crystal	space group	case	functional	result	measured
zinc blende lead sulfide	-	-	DFT (PBEsol)	mass density 5.695 g/cm^3; average nearest-neighbor distance 2.830 angstrom; unit-cell parameter a 6.535 angstrom; average distance from the Pb site to its 4 nearest neighbors 2.830 angstrom	PbS (galena, Fm-3m): density 7.59 g/cm³
cubic boron phosphide	-	(001) biaxial strain, ε = +3%	DFT (PBEsol)	mass density 2.871 g/cm^3; average nearest-neighbor distance 1.988 angstrom; shortest B–neighbor distance in the first coordination shell 1.988 angstrom; longest B–neighbour distance in the first coordination sphere 1.988 angstrom; out-of-plane strain normal to (001) -1.406 %	unstrained BP (sphalerite, F-43m): density 2.9 g/cm³ (low-temperature form)
BaCrS2	P4/nmm	-	DFT (PBEsol)	mass density 4.560 g/cm^3; average nearest-neighbor distance 2.544 angstrom; unit-cell parameter a 4.539 angstrom; unit-cell edge length c 8.958 angstrom; average distance from the Cr site to its 5 nearest neighbors 2.389 angstrom	-
PtGe	F-43m	-	DFT (PBE)	mass density 9.973 g/cm^3; average nearest-neighbor distance 2.437 angstrom; unit-cell parameter a 5.628 angstrom; shortest distance between platinum and a neighbouring atom 2.437 angstrom	-
Ag5CdPb2	Pmm2, No. 25	-	DFT (PBEsol)	mass density 11.05 g/cm^3; average nearest-neighbor distance 2.909 angstrom; unit-cell parameter a 4.764 angstrom; unit-cell parameter b 6.094 angstrom; unit-cell edge length c 5.518 angstrom; average distance from the Pb site to its 12 nearest neighbors 3.092 angstrom	-
YAH (yttrium orthoaluminate)	-	-	DFT (PBEsol)	mass density 4.673 g/cm^3; average nearest-neighbor distance 1.929 angstrom; unit-cell parameter a 3.442 angstrom; unit-cell edge length c 11.35 angstrom; shortest distance between aluminum and a neighbouring atom 1.807 angstrom	a = 3.678, c = 10.52 Å (hexagonal); YAlO3 (orthorhombic, Pnma): density 5.35 g/cm³ (single crystal, undoped)
copper antimony disulfide	P3m1, No. 156	-	DFT (PBEsol)	mass density 4.833 g/cm^3; average nearest-neighbor distance 2.345 angstrom; unit-cell parameter a 3.720 angstrom; unit-cell edge length c 7.153 angstrom; mean distance between the S site and its first-shell neighbors 2.224 angstrom	CuSbS2 (chalcostibite, Pnma): density 4.95 g/cm³
indium monotelluride	C2/m, No. 12	-	PBE+D3(BJ)	mass density 6.595 g/cm^3; average nearest-neighbor distance 2.880 angstrom; unit-cell parameter a 12.39 angstrom; unit-cell parameter b 4.456 angstrom; unit-cell edge length c 4.712 angstrom; interaxial angle β in the conventional cell 110.2 degrees	InTe (tetragonal, I4/mcm): density 6.29 g/cm³
ZrAlN2	P-3m1, No. 164	-	DFT (PBE)	mass density 5.706 g/cm^3; average nearest-neighbor distance 2.153 angstrom; unit-cell parameter a 3.019 angstrom; unit-cell edge length c 5.393 angstrom; average distance from the Al site to its 6 nearest neighbors 2.099 angstrom	-
δ-TaN	Fm-3m	-	DFT (PBE)	mass density 14.99 g/cm^3; average nearest-neighbor distance 2.210 angstrom; unit-cell parameter a 4.421 angstrom; average distance from the Ta site to its 6 nearest neighbors 2.210 angstrom	density 15.6 g/cm³ (δ, fcc), a = 4.344 Å (NaCl type)
zinc oxide	P4/nmm, No. 129	-	PBE+D3(BJ)	mass density 5.025 g/cm^3; average nearest-neighbor distance 2.010 angstrom; unit-cell parameter a 3.976 angstrom; unit-cell edge length c 3.402 angstrom; average distance from the Zn site to its 4 nearest neighbors 2.010 angstrom	ZnO (zincite, P63mc): density 5.6 g/cm³
GeSnO2	Imma	-	DFT (PBE)	mass density 5.390 g/cm^3; average nearest-neighbor distance 2.131 angstrom; unit-cell parameter a 5.274 angstrom; unit-cell parameter b 5.307 angstrom; unit-cell edge length c 9.835 angstrom; average distance from the Ge site to its 4 nearest neighbors 2.088 angstrom	-